scission of surface-bound CH₃CH into surface-bound CH₃ and CH on the Al/Sc termination of Al₃Sc(111) by rev-vdW-DF2 => TS bond distance of the cleaving C–C bond 2.54 angstrom, TS imaginary mode frequency with a frozen slab (absolute value) 303 1/cm, net Bader charge on the adsorbate in the activated complex -2.04 e, ZPE(TS) − ZPE(reactant state) -0.15 eV
CHC(C)C* dissociation into CCC* and CH* on Ru(101̄5) by rev-vdW-DF2 => TS bond distance of the cleaving C–C bond 2.02 angstrom, TS imaginary mode frequency with a frozen slab (absolute value) 366 1/cm, net Bader charge on the adsorbate in the activated complex -1.44 e, ZPE(TS) − ZPE(reactant state) -0.06 eV
isomerization of cyclic CCCHCHCH(ads) to CCHCHCHC(ads) over Al/Ir-terminated IrAl (110) by rev-vdW-DF2 (remark: the barrier may be too low, as DFT didn't follow the whole path) => TS bond distance of the cleaving C–C bond 2.25 angstrom, TS imaginary mode frequency with a frozen slab (absolute value) 152 1/cm, net Bader charge on the adsorbate in the activated complex -1.38 e, ZPE(TS) − ZPE(reactant state) -0.06 eV
the reaction CFC(O)CCO* → CFCO* + CCO* on Cu(111) by rev-vdW-DF2 => TS bond distance of the cleaving C–C bond 2.25 angstrom, TS imaginary mode frequency with a frozen slab (absolute value) 215 1/cm, net Bader charge on the adsorbate in the activated complex -1.05 e, ZPE(TS) − ZPE(reactant state) -0.05 eV
decomposition of adsorbed CCHCHCHC to adsorbed CHCHCHC and adsorbed atomic carbon over the Si-terminated (021) surface of C49-phase TiSi₂ (lattice constants a < c < b) by rev-vdW-DF2 => TS bond distance of the cleaving C–C bond 2.16 angstrom, TS imaginary mode frequency with a frozen slab (absolute value) 233 1/cm, net Bader charge on the adsorbate in the activated complex -4.06 e, ZPE(TS) − ZPE(reactant state) -0.03 eV
breakdown of CHCHCHCH already adsorbed on Al-terminated θ-CuAl₂(001) into co-products CHCHCH* and CH* by rev-vdW-DF2 => TS bond distance of the cleaving C–C bond 2.08 angstrom, TS imaginary mode frequency with a frozen slab (absolute value) 405 1/cm, net Bader charge on the adsorbate in the activated complex -3.33 e, ZPE(TS) − ZPE(reactant state) -0.08 eV
splitting of surface-bound C₂H₄ into 2 surface-bound CH₂ fragments on aluminum-terminated Al₃Ti(110) by rev-vdW-DF2 => TS bond distance of the cleaving C–C bond 2.25 angstrom, TS imaginary mode frequency with a frozen slab (absolute value) 408 1/cm, net Bader charge on the adsorbate in the activated complex -1.90 e, ZPE(TS) − ZPE(reactant state) -0.09 eV
scission of surface-bound CCC into surface-bound C2 and a carbon adatom on Mo(111) by rev-vdW-DF2 => TS bond distance of the cleaving C–C bond 1.97 angstrom, TS imaginary mode frequency with a frozen slab (absolute value) 335 1/cm, net Bader charge on the adsorbate in the activated complex -2.15 e, ZPE(TS) − ZPE(reactant state) -0.04 eV
isomerization of cyclic CCCHCHCH(ads) to CHCHCCCH(ads) over Co/Si-terminated CoSi (100) by rev-vdW-DF2 (remark: the saddle has no imaginary mode on a rigid slab) => TS bond distance of the cleaving C–C bond 2.25 angstrom, net Bader charge on the adsorbate in the activated complex -2.11 e, ZPE(TS) − ZPE(reactant state) -0.10 eV
C6* (chain) → CCCC* + C2* on Ir(211), chain-C6: a chain of bare carbon atoms by rev-vdW-DF2 => TS bond distance of the cleaving C–C bond 1.93 angstrom, TS imaginary mode frequency with a frozen slab (absolute value) 440 1/cm, net Bader charge on the adsorbate in the activated complex -1.23 e, ZPE(TS) − ZPE(reactant state) -0.06 eV
*CCHCHCC → *CHCHCC + *C on β-Mo₂N(001) (Mo/N-terminated) by rev-vdW-DF2 => TS bond distance of the cleaving C–C bond 1.87 angstrom, TS imaginary mode frequency with a frozen slab (absolute value) 253 1/cm, net Bader charge on the adsorbate in the activated complex -2.61 e, ZPE(TS) − ZPE(reactant state) -0.05 eV
the reaction C2H4* → 2 CH2* on Si-terminated MnP-type RhSi(011) (axes b < a < c) by rev-vdW-DF2 => TS bond distance of the cleaving C–C bond 2.08 angstrom, TS imaginary mode frequency with a frozen slab (absolute value) 401 1/cm, net Bader charge on the adsorbate in the activated complex -0.85 e, ZPE(TS) − ZPE(reactant state) -0.08 eV